First-principles data

Cu at the Σ9 (221)[1-10] symmetric tilt grain boundary in bcc Mo, one solute atom per 0.89 nm² by RPBE (remark: only its sign in r2SCAN was checked against measurements) => Rice-Wang ΔW_sep per solute, most favorable free-surface site on either side of the fracture (< 0 embrittling) -0.29 eV
Co substituting for Ru at the metastable form of the coincidence interface of RuAl(110) with O-terminated α-quartz SiO2(0001), 1.26 nm² of interface per solute atom, surface cell ratio 10:6, relative rotation 0°, residual SiO2 strain 1.1% / -1% by PBEsol (remark: the same calculation in r2SCAN missed its lab check; an idealized interface, with no sites tried inside the SiO2; the partner has distorted; the clean interface may be only metastable; the interface was relaxed in a higher electronic state; the conductor would break within itself first; the fracture surfaces are metastable; the bare oxygen-rich face may have a lower form) => effect of solute on work of separation, per solute atom, Rice-Wang (positive = cohesion-enhancing, negative = embrittling), RuAl-side fracture surface carrying the solute 0.18 eV
Al-doped Ir Σ5 (310)[001] symmetric tilt grain boundary (fcc), one solute per 0.94 nm² of boundary area by PBEsol (remark: only its sign in r2SCAN was checked against measurements) => Rice-Wang strengthening energy per solute atom (positive = strengthening, negative = embrittling), solute left at its as-cleaved site 0.09 eV
Zn at the symmetric [1-100] tilt grain boundary with (11-24) boundary plane in hcp Ru, one solute per 0.65 nm² of boundary area by RPBE (remark: only its sign in r2SCAN was checked against measurements) => Rice-Wang ΔW_sep per solute, most favorable free-surface site on either side of the fracture (< 0 embrittling) -1.16 eV
Sn segregant at the Al-terminated Rh(111)/α-Al2O3(0001) coincidence interface, 0.75 nm² of interface per solute atom, surface cell ratio 3:1, relative rotation 30°, residual Al2O3 strain -2.2% / -2.2% by PBEsol (remark: the same calculation in r2SCAN missed its lab check; an idealized interface, with no sites tried inside the Al2O3; the cell's two interfaces act on each other across the thin layer; a lower structure may exist; a lower, rearranged form isn't counted) => Rice-Wang change in work of separation per solute atom, solute on the Rh fracture surface (negative if embrittling) -1.21 eV
B substituting for Si at the Σ5 (210)[001] symmetric tilt grain boundary in fluorite NiSi2, one solute per 1.30 nm² of boundary area by r²SCAN (remark: not checked against measurements; the fracture surfaces are metastable; the cut leaves faces that lie above the crystal's plain ones) => Rice-Wang ΔW_sep per solute, most favorable free-surface site on either side of the fracture (< 0 embrittling) 0.41 eV, change in work of separation per unit area (solute at its most stable site on either fracture surface) 0.05 J/m^2, free surface segregation energy E_seg (bulk NiSi2 substitutional reference, solute in its lowest-energy site on either fracture surface, exothermic negative) -0.74 eV
S at the Σ9 (114)[1-10] symmetric tilt grain boundary in fcc Rh, one solute atom per 1.23 nm² by r²SCAN (remark: only its sign was checked against measurements; the host has moments that may be an artifact; the fracture surfaces are metastable) => Rice-Wang strengthening energy per solute atom (positive = strengthening, negative = embrittling), solute left at its as-cleaved site -1.89 eV, segregation-induced change in ideal work of fracture per unit area, solute staying at its as-cleaved site -0.25 J/m^2
RuAl (CsCl prototype), Σ5 (210)[001] symmetric tilt GB, P on Ru site, one solute per 1.19 nm² of boundary area by RPBE (remark: not checked against measurements) => Rice-Wang ΔW_sep per solute, most favorable free-surface site on either side of the fracture (< 0 embrittling) -1.14 eV
interstitial H at the coincidence interface of Al-terminated θ-CuAl2(001) with two sheets of graphene, solute coverage of one atom per 1.08 nm², surface unit cells matched 3:20, relative rotation 15°, 3.5% and -0.4% strain on graphene by RPBE+D4 (remark: the same calculation in r2SCAN missed its lab check; an idealized interface, with no sites tried inside the graphene) => effect of solute on work of separation, per solute atom, Rice-Wang (positive = cohesion-enhancing, negative = embrittling), CuAl2-side fracture surface carrying the solute 0.02 eV
Mn substituting for Si at the coincidence interface of Si-terminated CoSi2(111) with β-Si3N4(0001), one solute atom per 0.49 nm², matched at 4:1 surface cells, rotated by 0°, Si3N4 strained by -1.2% and -1.2% by RPBE (remark: the same calculation in r2SCAN missed its lab check; an idealized interface, with no sites tried inside the Si3N4; the fracture surfaces are metastable) => effect of solute on work of separation, per solute atom, Rice-Wang (positive = cohesion-enhancing, negative = embrittling), CoSi2-side fracture surface carrying the solute -0.44 eV
(112)[1-10] symmetric tilt GB of C11b WSi2 with an interstitial H solute, one solute per 0.82 nm² of boundary area by PBEsol (remark: not checked against measurements) => Rice-Wang ΔW_sep per solute, most favorable free-surface site on either side of the fracture (< 0 embrittling) -0.67 eV
N at the Σ3 (112)[1-10] symmetric tilt grain boundary in fcc Cu, one solute atom per 0.63 nm² by RPBE (remark: only its sign in r2SCAN was checked against measurements) => Rice-Wang ΔW_sep per solute, most favorable free-surface site on either side of the fracture (< 0 embrittling) -0.75 eV
interstitial N at the coincidence interface of Pnma NiSi(010) with Ta-terminated WC-type TaN(0001), 1.42 nm² of interface per solute atom, surface cell ratio 5:19, relative rotation 7.4°, residual TaN strain 3.5% / -3% by PBEsol (remark: the same calculation in r2SCAN missed its lab check; an idealized interface, with no sites tried inside the TaN; the conductor would break within itself first) => effect of solute on work of separation, per solute atom, Rice-Wang (positive = cohesion-enhancing, negative = embrittling), NiSi-side fracture surface carrying the solute 0.62 eV
substitutional S on the Sc site at the Σ5 (210)[001] symmetric tilt grain boundary in L1₂-ordered Al3Sc, one solute per 1.12 nm² of boundary area by r²SCAN (remark: not checked against measurements; a lower, rearranged form isn't counted) => Rice-Wang strengthening energy per solute atom (positive = strengthening, negative = embrittling), solute left at its as-cleaved site -1.31 eV, segregation-induced change in ideal work of fracture per unit area, solute staying at its as-cleaved site -0.19 J/m^2, segregation energy at the free surface without solute redistribution after cleavage, zero at a substitutional site in bulk Al3Sc (negative = segregates) -2.62 eV
N at the coincidence-lattice interface between Rh(111) and Si-terminated 3C-SiC(111), 0.75 nm² of interface per solute atom, surface cell ratio 4:3, relative rotation 30°, residual SiC strain 0.7% / 0.7% by r²SCAN (remark: this method missed its lab check; an idealized interface, with no sites tried inside the SiC; the conductor would break within itself first) => Rice-Wang change in work of separation per solute atom, solute on the Rh fracture surface (negative if embrittling) -1.16 eV, change in work of separation per area for cleavage that leaves the solute on rhodium -0.25 J/m^2
Cu replacing Si at the Σ11 (113)[1-10] STGB in fluorite-structure CoSi2, one solute per 0.94 nm² of boundary area by r²SCAN (remark: not checked against measurements; the host has moments that may be an artifact; the fracture surfaces are metastable) => Rice-Wang ΔW_sep per solute, most favorable free-surface site on either side of the fracture (< 0 embrittling) -0.27 eV, change in work of separation per unit area (solute at its most stable site on either fracture surface) -0.05 J/m^2, free surface segregation energy E_seg (bulk CoSi2 substitutional reference, solute in its lowest-energy site on either fracture surface, exothermic negative) -1.54 eV
Co substitution for Si at the (110) TB in MnP-type NiSi, one solute per 0.68 nm² of boundary area by r²SCAN (remark: not checked against measurements; the fracture surfaces are metastable) => Rice-Wang ΔW_sep per solute, most favorable free-surface site on either side of the fracture (< 0 embrittling) 0.27 eV, change in work of separation per unit area (solute at its most stable site on either fracture surface) 0.06 J/m^2, free surface segregation energy E_seg (bulk NiSi substitutional reference, solute in its lowest-energy site on either fracture surface, exothermic negative) -0.56 eV
Re at the Σ3 (112)[1-10] symmetric tilt grain boundary in bcc W, one solute atom per 0.74 nm² by r²SCAN (remark: only its sign was checked against measurements) => Rice-Wang ΔW_sep per solute, most favorable free-surface site on either side of the fracture (< 0 embrittling) -0.16 eV, change in work of separation per unit area (solute at its most stable site on either fracture surface) -0.03 J/m^2
(112)[1-10] symmetric tilt GB of C11b MoSi2 with an interstitial H solute, one solute per 0.82 nm² of boundary area by PBEsol (remark: not checked against measurements) => Rice-Wang ΔW_sep per solute, most favorable free-surface site on either side of the fracture (< 0 embrittling) -0.43 eV
interstitial O at the Σ5 (310)[001] symmetric tilt grain boundary in θ-CuAl2, one solute per 0.91 nm² of boundary area by r²SCAN (remark: not checked against measurements) => Rice-Wang strengthening energy per solute atom (positive = strengthening, negative = embrittling), solute left at its as-cleaved site 0.00 eV, segregation-induced change in ideal work of fracture per unit area, solute staying at its as-cleaved site 0.00 J/m^2, free-surface segregation energy of an interstitial solute in bulk CuAl2, solute at its post-cleavage position without relocation (negative if favourable) -0.18 eV
Ru at the coincidence interface of Mo(110) with TiN(001), one solute atom per 0.84 nm², matched at 12:10 surface cells, rotated by 26.2°, TiN strained by -1.9% and -4.1% by RPBE (remark: the same calculation in r2SCAN missed its lab check; an idealized interface, with no sites tried inside the TiN; the fracture surfaces are metastable) => effect of solute on work of separation, per solute atom, Rice-Wang (positive = cohesion-enhancing, negative = embrittling), TiN-side fracture surface carrying the solute 3.29 eV
H_i at the Al3Sc(111)/TiN(111) CSL interface (Ti-terminated TiN), 0.87 nm² of interface per solute atom, surface cell ratio 1:4, relative rotation 0°, residual TiN strain -3.4% / -3.4% by r²SCAN (remark: this method missed its lab check; an idealized interface, with no sites tried inside the TiN; the conductor would break within itself first) => effect of solute on work of separation, per solute atom, Rice-Wang (positive = cohesion-enhancing, negative = embrittling), Al3Sc-side fracture surface carrying the solute 0.18 eV, W_sep(segregated) − W_sep(clean) per unit area, solute on the Al3Sc fracture surface 0.03 J/m^2
chlorine at the coincidence-lattice interface between Mo(110) and bcc Ta(110), 1 solute per 0.63 nm², 9:8 surface unit cell match, twist angle 19.5°, Ta strain 1.1% and 1.1% by r²SCAN (remark: this method missed its lab check; an idealized interface, with no sites tried inside the Ta; an atom of the conductor has entered the other material) => Rice-Wang change in work of separation per solute atom, solute on the Ta fracture surface (negative if embrittling) -6.07 eV, change in work of separation per area for cleavage that leaves the solute on tantalum -1.54 J/m^2
interstitial F at the coincidence interface of NiAl(110) with Ru(0001), one solute atom per 0.93 nm², matched at 8:15 surface cells, rotated by 30°, Ru strained by -0.2% and -2.2% by RPBE (remark: the same calculation in r2SCAN missed its lab check; an idealized interface, with no sites tried inside the Ru; the conductor would break within itself first) => effect of solute on work of separation, per solute atom, Rice-Wang (positive = cohesion-enhancing, negative = embrittling), NiAl-side fracture surface carrying the solute -3.04 eV